Calculated properties

Compound  Space group  Method  Average transport spin polarization P (phonon scattering only) [%]  Largest phonon-limited transport spin polarisation along any direction [%]  Unsigned mean current spin polarisation with phonon scattering alone [%]  Minimum eigenvalue of the electron-phonon resistivity tensor ρ_e-ph at 300 K [μΩ-cm]
FeCoP  Pnma  PBEsol  87  94  87  49.05
monoclinic GaCo5  No. 12  PBEsol  90  95  90  5.31
tetragonal Au4Pd4Mn  No. 139  PBEsol  45  53  45  2.57
Fe3Zn10  Fmm2  PBEsol  81  92  81  47.39